First-principles data

Q: What does r²SCAN give for CoIrGa2 (Fm-3m, no. 225)?
A: The largest spin magnetic moment in an atom-centered sphere is 1.23 Bohr magnetons.

Task: estimate the r²SCAN result for Mn3Sb2 (R-3m, no. 166).
Answer: largest spin magnetic moment in an atom-centered sphere 3.83 Bohr magnetons and altermagnetic stabilisation energy, min E_other − min E_AM -34 meV per magnetic atom

Task: estimate the r²SCAN+rVV10 result for Cs4La3USe8 (R-3m).
Answer: largest spin magnetic moment in an atom-centered sphere 2.73 Bohr magnetons

Q: What does r²SCAN give for SrGaIrO5 (C2/c, no. 15)?
A: The largest spin magnetic moment in an atom-centered sphere is 0.70 Bohr magnetons.

Task: estimate the r²SCAN+U+rVV10 result for Rb3Mn2Br7 (I4/mmm).
Answer: largest spin magnetic moment in an atom-centered sphere 4.50 Bohr magnetons

Q: What does r²SCAN+U give for CsCrUO6 (P21/c, no. 14)?
A: The largest spin magnetic moment in an atom-centered sphere is 0.80 Bohr magnetons, the splitting between spin-up and spin-down bands averaged over the top 1 eV of filled states is 0.010 eV, the mean spin-splitting energy over the first 1 eV of the unoccupied bands is 0.007 eV and the altermagnetic stabilisation energy, min E_other − min E_AM is 0.0 meV per magnetic atom.

Q: What does r²SCAN+rVV10 give for FrCmS2 (R-3m, no. 166)?
A: The largest spin magnetic moment in an atom-centered sphere is 6.71 Bohr magnetons.

Task: estimate the r²SCAN+rVV10 result for K2AcNpTe4 (P2/m).
Answer: largest spin magnetic moment in an atom-centered sphere 3.87 Bohr magnetons

Q: What does r²SCAN+U give for AgBiCoF6 (P-31c, no. 163)?
A: The largest spin magnetic moment in an atom-centered sphere is 2.65 Bohr magnetons.

Task: estimate the r²SCAN result for Ti3ZnAl (Cmcm, no. 63).
Answer: largest spin magnetic moment in an atom-centered sphere 0.83 Bohr magnetons

Task: estimate the r²SCAN+rVV10 result for Bi4MnTe7 (C2/m, no. 12).
Answer: largest spin magnetic moment in an atom-centered sphere 4.40 Bohr magnetons

Q: What does r²SCAN give for Y3CuAg (Cmcm, no. 63)?
A: The largest spin magnetic moment in an atom-centered sphere is 0.22 Bohr magnetons.

Q: What does r²SCAN give for Gd6MoO12 (R-3, no. 148)?
A: The largest spin magnetic moment in an atom-centered sphere is 6.83 Bohr magnetons.

Task: estimate the r²SCAN result for CsNa2TcO4 (I-42m, no. 121).
Answer: largest spin magnetic moment in an atom-centered sphere 0.92 Bohr magnetons

Task: estimate the r²SCAN result for Cu2MnSiSe4 (Pmn21).
Answer: largest spin magnetic moment in an atom-centered sphere 4.27 Bohr magnetons and altermagnetic stabilisation energy, min E_other − min E_AM -4.8 meV per magnetic atom

Task: estimate the r²SCAN+U result for clinopyroxene NaGe2VO6.
Answer: largest spin magnetic moment in an atom-centered sphere 1.52 Bohr magnetons

Q: What does r²SCAN+U give for Cu(BF4)F (P4/n, no. 85)?
A: The largest spin magnetic moment in an atom-centered sphere is 0.81 Bohr magnetons.

Task: estimate the r²SCAN result for FeOTe (Cmmm, no. 65).
Answer: largest spin magnetic moment in an atom-centered sphere 3.39 Bohr magnetons

Task: estimate the r²SCAN result for MnPd9Bi2 (P4/mmm, no. 123).
Answer: largest spin magnetic moment in an atom-centered sphere 4.27 Bohr magnetons

Q: What does r²SCAN give for Bi3O2(AsO4)2 (P-1, no. 2)?
A: The largest spin magnetic moment in an atom-centered sphere is 0.27 Bohr magnetons.

Q: What does r²SCAN give for Hf3Co2NiGa3 (P-62m, no. 189)?
A: The largest spin magnetic moment in an atom-centered sphere is 0.89 Bohr magnetons, the splitting between spin-up and spin-down bands averaged over the top 1 eV of filled states is 0.010 eV, the mean spin-splitting energy over the first 1 eV of the unoccupied bands is 0.007 eV, the maximal spin polarization P of the charge current is 0.0 % and the altermagnetic stabilisation energy, min E_other − min E_AM is 6.2 meV per magnetic atom.

Q: What does r²SCAN give for Sc3MnGa3Ge2 (P-62m)?
A: The largest spin magnetic moment in an atom-centered sphere is 3.05 Bohr magnetons.

Task: estimate the r²SCAN result for MnZr3Se6 (R-3).
Answer: largest spin magnetic moment in an atom-centered sphere 4.17 Bohr magnetons

Q: What does r²SCAN+U give for Bi2FeInO6 (R3, no. 146)?
A: The largest spin magnetic moment in an atom-centered sphere is 3.96 Bohr magnetons.